{"compound": "aqueous cleavage of the Ga-O bond of Ga(OH)2(H2O)-OSn(OH)3 (a cluster model of an oxide of In, Ga, Zn or Sn, such as IGZO or ITO) by acid hydrolysis with H3O⁺", "system": "hydrolytic pathway, 1 M etchant, 3 added explicit waters", "method": "LC-ωPBE-D3(BJ)/SMD//B3LYP-D4", "remark": "this method missed its lab check; the change with temperature is unreliable; a structure keeps a stray imaginary mode; the metal has fewer neighbors than in many solids, so may react far more easily than its film; the metal may hold too few waters; ωB97M-V's barriers on metals are below measured ones; forms with a further bridge, which can be much lower, were left out", "log10 of the Eyring rate constant per bond (s⁻¹) at 80 °C and 1 M etchant": 5.9, "log10 of the Eyring rate constant per bond (s⁻¹) at 160 °C and 1 M etchant": 7.2}
{"compound": "C", "space_group": "Fd-3m", "system": "Co on C's site, net spin 1 μB at charge 0 and 2 μB at charge -1", "method": "r²SCAN", "remark": "such values missed their lab check", "structural relaxation energy of the q = 0 state from the atomic positions of the q = -1 state [eV]": 0.21, "Huang–Rhys factor in charge state 0, starting from the geometry of charge state -1": 4.0, "effective phonon energy at charge 0, 0/-1 configuration coordinate [meV]": 51, "structural relaxation energy of the q = -1 state from the atomic positions of the q = 0 state [eV]": 0.20, "Huang–Rhys factor in charge state -1, starting from the geometry of charge state 0": 3.9, "effective phonon energy at charge -1, 0/-1 configuration coordinate [meV]": 51}
{"compound": "H-decorated MoS₂ single layer, 5.7 H adatoms per nm²", "system": "removal of one surface atom as H2S(g), 1.40 nm² supercell", "method": "RPBE//r2SCAN+rVV10", "remark": "not checked against measurements; a rebuilt layer, which a real surface needn't reach; an upper bound; its electronic state is in doubt", "lowest-energy removal cost among the sites examined, any ligands taken off the surface [eV]": -0.40}
{"compound": "adsorbed OOH on Ru(0001) with preadsorbed CH₂CHCH₂ at 2.9 per nm²", "system": "supercell area of 1.02 nm²", "method": "rev-vdW-DF2", "remark": "an adsorbed state may be short-lived", "q_Bader(ads) [e]": -0.62, "ΔΦ (after minus before adsorption) [eV]": -0.16, "highest-frequency harmonic mode of the adsorbate [cm-1]": 3600}
{"compound": "O diffusion along the coincidence interface of Cu(111) with two sheets of graphene", "system": "matched at 12:13 surface cells, rotated by 16.1°, graphene strained by -1.5% and -1.5%", "method": "RPBE+D4", "remark": "the same calculation in r2SCAN missed its lab check; an idealized interface", "sum of migration energy along [1̄01] and any defect formation energy [eV]": 0.37, "sum of migration energy along [12̄1] and any defect formation energy [eV]": 0.37, "activation energy in the easiest direction minus the bulk value [eV]": -0.21, "difference between grain-boundary and bulk activation energies plus segregation energy (lowest-barrier direction) [eV]": -2.15}
{"compound": "interstitial O near the monoclinic ZrO₂(001)/amorphous SiO₂ interface", "system": "3.6 Å into the monoclinic ZrO2 from interface 1, bonded to 1 O + 3 Zr at charge +2, bonded to 3 Zr at charge -2", "method": "TASK", "remark": "one site in one model; a metastable level in HSE06; the defect moves or rebonds away from this site; its depth differs with its charge; the same calculation in HSE06 missed its lab check", "Et − EV (+1/0, m-ZrO₂) [eV]": 0.36, "Et − EV (0/-1, m-ZrO₂) [eV]": 1.91}
{"compound": "amorphous InGaZnO4 (cooled at 3 K/ps)", "system": "O atom (bonded to 1 In and 2 Ga; 2.62 Å from the defect) at an O vacancy with one H 2.9 Å away (charge -1; as H on metal; the missing O was bonded to 3 In; the metals nearest to the vacant site are In at 1.9 Å, In at 1.9 Å, In at 2.0 Å, Zn at 2.9 Å and Ga at 3.5 Å)", "method": "r²SCAN", "remark": "not checked against measurements; a learned potential made the glass; metals trap two of the electrons, and in HSE06 such forms are almost never as stable as charge +1; includes a lasting rearrangement of the glass; without the cell's charged background, about 0.2 eV higher per unit of positive charge; with the core hole its sign may differ", "initial-state ΔBE(O 1s) vs. the O mean in the defect-free film [eV]": 0.23, "initial-state oxygen 1s core-electron binding energy minus that of the same atom without the defect [eV]": -0.36}
{"compound": "the reaction CHC(O)CCHO* → CC(O)CCHO* + H* on Ir(100)", "method": "r2SCAN+rVV10//rev-vdW-DF2", "remark": "not checked against measurements", "reaction energy at infinite separation of the adsorbed species [eV]": 0.21}
{"compound": "cubic BN", "system": "pair made of a B vacancy and a Si-on-B substitution, 0 charge state, spin-1, near-Cs symmetry", "method": "HSE", "total boron spin population [electrons]": -0.03, "total nitrogen spin population [electrons]": 2.03, "total silicon spin population [electrons]": 0.00}
{"compound": "additional lanthanum atom in the amorphous Cu₅₀Ta₅₀ matrix", "system": "geometry-optimized from the largest cavities, site average", "method": "r²SCAN", "remark": "this method missed its lab check; a learned potential made the glass; other atoms move most in some hops; single hops understate the barrier to diffusion", "lowest barrier for a single hop [eV]": 1.28}
{"compound": "bixbyite In2O3", "space_group": "Ia-3", "system": "Hf on In's site next to a vacancy of In, charge -1, spin 1/2, on the In site with 6 O at a mean 2.18 Å and the In site with 6 O at a mean 2.19 Å, about C1 symmetry, nucleus: In with 6 O at 2.14 to 2.20 Å, 4.5 Å from the atom with the most spin", "method": "r2SCAN on HSE06 geometries", "remark": "this charge is never the stable one", "e²Qq/h of ¹¹⁵In [MHz]": 140, "site spin magnetisation (Voronoi-cell integration) [electrons]": 0.000}
{"compound": "first transition state in the aqueous cleavage of the Si-O bond of Si(CH3)(OH)2-OSiH3 (a cluster model of a low-k organosilicate) by water", "system": "4 further explicit waters, in pure water, associative path; at this point: Si-O forms and 2 H transfers", "method": "ωB97M-V/SMD//B3LYP-D4", "Wiberg bond index of the Si–O bond to the leaving group": 0.53, "net atomic charge of the silicon centre from intrinsic atomic orbitals [e]": 1.77, "intrinsic atomic orbital (IAO) charge of the departing oxygen [e]": -1.05, "WBI(Si–O, forming)": 0.49}
{"compound": "gaseous SnH3(NiPr2)", "system": "name: (diisopropylamido)trihydridotin", "method": "G0W0@ωB97X-D3(BJ)//ωB97X-D3(BJ)", "remark": "not checked against measurements", "BE of occupied level 8 (levels counted from the highest, degeneracies grouped) [eV]": 13.1, "BE of occupied level 9 (levels counted from the highest, degeneracies grouped) [eV]": 13.7, "BE of occupied level 10 (levels counted from the highest, degeneracies grouped) [eV]": 14.0, "BE of occupied level 11 (levels counted from the highest, degeneracies grouped) [eV]": 14.3, "BE of occupied level 12 (levels counted from the highest, degeneracies grouped) [eV]": 14.9, "BE of occupied level 13 (levels counted from the highest, degeneracies grouped) [eV]": 15.7}
{"compound": "TiSi", "space_group": "No. 62", "system": "anti-site disordering, degree of long-range order 0.50 on a scale from 0 (random) to 1 (ordered), ferromagnetic initial guess", "method": "LDA on PBEsol geometries", "remark": "the lattice partly rebuilt itself on relaxing; a cell changed shape, which a film might not allow; relaxed without spin", "magnetic moment magnitude averaged over atoms [μ_B]": 0.00, "max. abs. site magnetic moment [μ_B]": 0.00}
{"compound": "glassy La₂Si₂O₇", "system": "reaction Si-O + H2 → Si-H + H-O of one molecule with one Si-O bond, at one 1.63 Å bond of the attacked SiO4 unit, selected for low transition-state energy, the leaving O bound to 1 Si and 2 La at 99° and 124° from the bond", "method": "r2SCAN+rVV10", "remark": "barely checked against measurements; a learned potential made the glass; other bonds change too; probably about 0.2 eV too low, to judge by coupled cluster on molecules; the search is unsure in glasses with a metal; the highest of 2 saddles; includes a lasting rearrangement of the glass; a higher saddle may lie on the way", "energy of the transition state with respect to the separated reactants (free molecule and glass) [eV]": 1.56}
{"compound": "a-In–Ga–Zn–O with cation ratio In:Ga:Zn = 1:3:6", "system": "O atom (neighbours Ga at 1.86 Å (which has 4 O), Ga at 1.88 Å (4 O), Zn at 1.90 Å (4 O)), melt-quench model no. 5, without defects, 1 eV smearing, energy calibration from the experimental ZnO peak position", "method": "r2SCAN with a full core hole", "remark": "such values missed their lab check; a learned potential made the glass", "rising-edge energy at 0.25 Mb in the O K-edge absorption spectrum [eV]": 532.81, "center of mass of the O K-edge XAS spectrum between 528 and 548 eV [eV]": 538.67, "oxygen K-edge absorption peak energy (1st of 2 peaks) [eV]": 535.1, "hν at the 2nd of 2 O K-edge absorption maxima [eV]": 546.7}
{"compound": "a-In-Ga-O (cation ratio In:Ga = 1:2)", "system": "O atom (bonded to 3 In and 1 Ga; 3.75 Å from the defect) at an O vacancy (charge +2; the missing O was bonded to 2 In and 1 Ga; nearest metals Ga at 2.0 Å, In at 2.1 Å, In at 2.5 Å, In at 3.0 Å and In at 3.2 Å)", "method": "HSE06 on r2SCAN geometries", "remark": "such values missed their lab check; a learned potential made the glass; the sign means little, as η is near 1", "C_Q(¹⁷O) [MHz]": 5.37}
{"compound": "pristine copper (111) substrate", "system": "surface Cu atom (bonded to 9 Cu, and to N of the adsorbate; 0.2 Å above the adsorbate-free surface's top heavy atom) beside intact adsorbed tBuNH2, adsorbed at an areal density of 1.14/nm²", "method": "PBEsol ΔSCF on r2SCAN+rVV10 geometries", "remark": "its lab check passed, but had no case like this", "BE(Cu 2p3/2) relative to the Fermi edge with single-line experimental calibration [eV]": 932.52, "ΔEB(Cu 2p3/2) relative to the substrate line [eV]": -0.29}
{"compound": "ZrF₄* ⟶ ZrF₃* + F* on the Si-terminated ZrSi₂(021) surface (c < a < b)", "method": "harmonic transition-state theory on rev-vdW-DF2", "remark": "this method missed its lab check on barriers; an earlier saddle may be higher; only an estimate, as no saddle converged", "log10 of the forward rate coefficient in s⁻¹ at 200 °C": 8.8, "log10 of the forward rate coefficient in s⁻¹ at 300 °C": 9.7, "log10 of the forward rate coefficient in s⁻¹ at 400 °C": 10.3, "log10 of the reverse rate constant in s⁻¹ at 300 °C, per site at unit coverages": 7.7, "reactive sticking coefficient at 300 °C (log10)": 0.0}
{"compound": "SnO₂ (P42/mnm) doped on the O site at an atomic ratio I/(I+O) of 3.12% (1.7×10²¹ cm⁻³)", "system": "periodic array of neutral dopants, undoped r2SCAN lattice, site symmetry m, no SOC", "method": "r²SCAN", "remark": "the same calculation in HSE06 missed its lab check; the host is distorted throughout the cell; another form is close in energy, and other methods may prefer it", "optical effective mass along the c axis (undoped host, rigid bands, same electron concentration) [m₀]": 0.399, "m*_opt ⊥ c (undoped host, rigid bands, same n) [m₀]": 0.489}
{"compound": "Q³ α-cristobalite SiO₂(101) surface (4.9 SiOH nm⁻²)", "system": "band of the antisymmetric Hf-N stretch of N bonded to two C and Hf (mixed with the rock of CH3 bonded to N; symmetric N-C stretch of CH3 bonded to N; one mode per cell) at the reacting site after the step Ge-O-H* + Hf(NMe2)4 → Ge-O-Hf(NMe2)3* + HNMe2 (earlier: GeCl4 binds at O-H and loses Cl as HCl, then H2O replaces the grafted group's Cl with OH, releasing HCl (three times)), 1.6 nm² surface cell", "method": "GGA-PBEsol", "remark": "not checked against measurements; the product may have lower forms; rough, from few k-points", "infrared intensity per cell, sum of the two in-plane polarizations [km/mol]": 47}
{"compound": "C-type Y₂O₃", "system": "Co-on-Y substitution, charge -2, spin 1, on the Y site with 6 O at a mean 2.28 Å, about C1 symmetry, nucleus: Y with 6 O at 2.21 to 2.36 Å, 3.26 Å from the atom with the most spin", "method": "DD-PBE0 on HSE06 geometries", "remark": "hardly checked against measurements for such a metal; the isotropic part lacks core polarization", "isotropic hyperfine constant a of yttrium-89 [MHz]": 3.71, "Y-89 axial HFCC b (A∥ = a_iso + 2b) [MHz]": 0.47}
{"compound": "one Cu_N substitutional defect in the outermost atomic plane of the ε-TaN(101̄1) surface with N termination", "system": "Cu moves off-site on relaxation", "method": "r2SCAN+rVV10 on rescaled rev-vdW-DF2 geometries", "remark": "the same calculation in rev-vdW-DF2 missed its lab check on pure metals; metastable, as the impurity lies lower away from the site", "E_sub(Cu_N), references solid Cu and gaseous NH₃ − 3/2 H₂ [eV]": 2.75, "energy change on moving the impurity to this site from an equivalent site 4.8 Å below the surface [eV]": -4.24}
{"compound": "ordered PbZr₀.₅Ti₀.₅O₃", "space_group": "No. 160", "system": "Fe-on-Zr substitution, chemical potentials referenced to the elemental phases", "method": "r2SCAN with HSE06 band edges", "remark": "not checked against measurements", "defect formation energy with EF halfway between the VBM and CBM [eV]": 6.12, "stable charge state q at midgap EF [e]": -1}
{"compound": "an O vacancy near the interface of SiO2 on the polar faces of GaN", "system": "1.1 Å into the amorphous SiO2 from interface 2, the N face, (000-1), of GaN against SiO2, total charge 0, reaction: Si-Si + H2O → Si-OH + H-Si", "method": "r2SCAN+rVV10", "remark": "one path at one site in one model; an end point may not be fully relaxed; not checked against measurements", "energy change from the isolated neutral site and gaseous H₂O to the initial state [eV]": -0.57, "apparent reaction barrier measured from the isolated neutral site and gaseous H₂O [eV]": 1.42}
{"compound": "Br transfer to the surface (MoO₂Br₂* → MoO₂Br* + Br*) on the Si-terminated Mo₃Si(110) slab with a preadsorbed Cl layer of 7.4 atoms nm⁻²", "system": "supercell area of 1.35 nm²", "method": "harmonic transition-state theory on optB88-vdW//rev-vdW-DF2", "remark": "the same calculation in rev-vdW-DF2 missed its lab check on clean surfaces' barriers; the layer rearranges into a higher form than its reference, and a lower one may exist; the barrier may be far too high, as the top wasn't joined to the reactant; no saddle, as the path falls straight to the products; may be too fast, as any rise to the separated fragments isn't counted", "log10 of the forward rate coefficient in s⁻¹ at 200 °C": 1.7, "log10 of the forward rate coefficient in s⁻¹ at 300 °C": 3.4, "log10 of the forward rate coefficient in s⁻¹ at 400 °C": 4.6, "log₁₀ of the reaction probability per gas-surface collision at 300 °C, without blocking by the layer": -2.2}
{"compound": "a-In-Zn-O (cation ratio In:Zn = 2:1)", "system": "O atom (neighbours Zn at 1.94 Å (which has 4 O), Zn at 2.05 Å (4 O), In at 2.16 Å (6 O), In at 2.33 Å (6 O)), melt-quench model no. 1, without defects, 1 eV smearing, energy calibration from the experimental ZnO peak position", "method": "r2SCAN with half a core hole", "remark": "not checked against measurements; a learned potential made the glass", "O K-edge XANES peak height (absolute cross section, peak 1 of 3) [Mb]": 1.22, "O K-edge XANES peak height (absolute cross section, 2nd of 3 peaks) [Mb]": 0.89, "O K-edge absorption cross section at the 3rd of 3 peaks [Mb]": 0.64}
{"compound": "SrF2", "space_group": "Fm-3m", "system": "(111) surface, fluorite-type structure, 16.7 Å slab, relaxed in the 1×1 cell, cut between atomic planes 1.67 Å apart, with F outermost on both sides, for the outermost F atom", "method": "r²SCAN", "vertical shift from the bulk lattice site (positive towards the vacuum) [Å]": -0.05, "in-plane displacement from the bulk position [Å]": 0.00, "net Bader charge [e]": -0.87, "shortest F-Sr interatomic distance [Å]": 2.496}
{"compound": "gaseous HI", "system": "name: hydrogen iodide", "method": "G0W0@ωB97X-D3(BJ)//ωB97X-D3(BJ)", "BE of occupied level 1 (levels counted from the highest, degeneracies grouped) [eV]": 10.5, "BE of occupied level 2 (levels counted from the highest, degeneracies grouped) [eV]": 14.3}
{"compound": "polar orthorhombic (Pca21) ZrO2 with La on 12.5% of the cation sites and compensating vacancies on 3.12% of the O sites", "system": "clamped to the polar phase's (001) plane at 0% biaxial strain, in its own lowest orientation, one quasi-random Zr28La4O62 cell", "method": "GGA-PBEsol", "remark": "not checked against measurements; the polar phase is strongly distorted; the best-oriented polar phase is strongly distorted", "relative energy with respect to the ferroelectric Pca2_1 film [meV per formula unit]": 0.0}
{"compound": "the reaction Ti(CH3)Cl3* → TiCl3* + CH3* on Si-terminated C54-TiSi2(111) precovered with 3.7 N(CH3)2 per nm²", "system": "1.36 nm² cell", "method": "harmonic transition-state theory on r2SCAN+rVV10//rev-vdW-DF2", "remark": "the same calculation in rev-vdW-DF2 missed its lab check on clean surfaces' barriers; the barrier may be far too high, as the path may not begin at the reactant's lowest pose; may be too fast, as any rise to the separated fragments isn't counted", "log10 of the forward rate coefficient in s⁻¹ at 200 °C": 5.3, "log10 of the forward rate coefficient in s⁻¹ at 300 °C": 6.5, "log10 of the forward rate coefficient in s⁻¹ at 400 °C": 7.3}
{"compound": "fluorinated monoclinic HfO₂(1̄11) with a surface F density of 18.3 × 10¹⁴ cm⁻²", "system": "O atom (bonded to H and C; donating an H bond to F) of intact adsorbed CF3COOH, adsorbed at an areal density of 0.76/nm²", "method": "r2SCAN on r2SCAN+rVV10 geometries", "remark": "the surface is metastable, as it has a lower form; a bond of the surface opens", "initial-state Bader charge of O (no core hole) [e]": -1.20, "q_Bader(O) with the core hole (hole charge included) [e]": -0.72, "change in adsorbate Bader electron population from the ground state to the core-hole state (overestimates electron transfer)": 0.13}